Calculated properties

revPBE+D3(BJ) gives trigonal ordered Sn₁.₅Ge₀.₅C in #156 (biaxially strained by -2.4% in the (0001) plane) (remark: doubtful) a DOS within ~0.4 eV of E_F of 0.205 states/eV per atom and a strain-induced change in total energy of 12.35 meV/atom.
PW91 gives triclinic Pb5 Si1 Sn6 in #1 a DOS within ~0.4 eV of E_F of 0.233 states/eV per atom.